{"formula": "niobium at the [1-10] tilt Σ3 (111) symmetric coincidence-site-lattice grain boundary in BCC Mo", "case": "Mo-site substitution at the loosest site, GB area per solute 0.69 nm²", "xc": "r²SCAN", "remark": "this method missed its lab check", "segregation energy ΔE_seg from a bulk Mo substitutional site (negative if bound) [eV]": -0.06}
{"formula": "Nb at the Mo(001)/TiN(001) coincidence interface", "case": "solute coverage 1 atom per 0.79 nm², 8:9 coincidence cell, 45° rotation, TiN strained -0.7% and -0.7%", "xc": "GGA-PBEsol", "remark": "not checked against measurements; an idealized interface, with no sites tried inside the TiN", "segregation energy at the preferred site with respect to the substitutional position in bulk Mo (negative = exothermic) [eV]": -0.56}
{"formula": "Co at the Mo(110)/β-Si3N4(0001) coincidence interface", "case": "solute coverage 1 atom per 1.05 nm², 15:2 coincidence cell, 19.5° rotation, Si3N4 strained 3.6% and 1.5%", "xc": "r²SCAN", "remark": "not checked against measurements; an idealized interface, with no sites tried inside the Si3N4", "segregation energy at the preferred site with respect to the substitutional position in bulk Mo (negative = exothermic) [eV]": -1.20}
{"formula": "copper at the coincidence-lattice interface of molybdenum (110) with the tantalum-terminated (0001) face of WC-type TaN", "case": "solute at the most compressed of the Mo sites, 1.05 nm² of interface per solute, matching 15:14 surface unit cells, rotated 0.4°, TaN at 1.4% and -0.7% strain", "xc": "r²SCAN", "remark": "not checked against measurements; an idealized interface, with no sites tried inside the TaN", "segregation energy ΔE_seg from a bulk Mo substitutional site (negative if bound) [eV]": 0.25}
{"formula": "Re segregant at the O-terminated Mo(110)/SiO2(0001) coincidence interface (SiO2 as α-quartz)", "case": "solute at the most compressed of the Mo sites, 1.19 nm² of interface per solute, matching 17:6 surface unit cells, rotated 4.7°, SiO2 at -0.9% and -4.3% strain", "xc": "r²SCAN", "remark": "not checked against measurements; an idealized interface, with no sites tried inside the SiO2; the partner has distorted", "segregation energy ΔE_seg from a bulk Mo substitutional site (negative if bound) [eV]": 0.61}
{"formula": "interfacial Al at coincident Mo(110)/Ru(0001)", "case": "replacing molybdenum 1.2 Å away from the interface, one solute atom every 1.05 nm², ruthenium strained 3% and 0.9% to fit a 15:16 ratio of surface cells at 24.7° rotation", "xc": "r²SCAN", "remark": "not checked against measurements; an idealized interface, with no sites tried inside the Ru", "segregation energy ΔE_seg from a bulk Mo substitutional site (negative if bound) [eV]": -0.25}
{"formula": "W at the coincidence interface of Mo(110) with N-terminated wurtzite AlN(000-1)", "case": "one solute atom per 0.84 nm², matched at 6:5 surface cells, rotated by 19.5°, AlN strained by 1.4% and -0.6%", "xc": "GGA-PBEsol", "remark": "not checked against measurements; an idealized interface, with no sites tried inside the AlN", "segregation energy at the preferred site with respect to the substitutional position in bulk Mo (negative = exothermic) [eV]": 0.00}